According to PBEsol+U, Ti-site Gd (Gd_Ti) in half-Heusler TiPtGe in F-43m (substituted fraction x = 1/8) (remark: doubtful) has a net spin moment of the cell of 7.634 μB and a largest spin moment on one atom of 6.926 μB. According to r2SCAN, Pt-site Ni (Ni_Pt) in Ir2Pt in I4/mmm (substituted fraction x = 1/9) (remark: doubtful) has a net spin moment of the cell of 2.603 μB. At the PBEsol level, a neutral missing Cd atom (v_Cd) (site 3 of 3) in Cd3ZnS2Te2 in P3m1 (32-atom supercell) (remark: doubtful) shows a net spin moment of the cell of 0.114 μB and a largest spin moment on one atom of 0.021 μB. At the r2SCAN+rVV10 level, neutral Hg on the As site (Hg_As) in Cs2K2HgAs2 in R-3m (28-atom supercell) shows a net spin moment of the cell of 1 μB and a largest spin moment on one atom of 0.065 μB.